Simulation summary

SbNbTe₄ (space group Pmn2₁, no. 31), 2D form, 2 monolayers
functional: LDA
density of states within about 0.2 eV of the Fermi energy: 0.535 states/eV per atom